Crystal & System & Theory & Remark & E$_{ads}$ (negative for stable adsorption) [eV] \\
\hline
SiMe3(OMe) adsorbed on α-quartz SiO2(0001) with 9.7 geminal silanols per nm² & undissociated, 0.70 molecules/nm² & RPBE-D3//r2SCAN+rVV10 & the same calculation in r2SCAN+rVV10 missed its lab check & -0.56 \\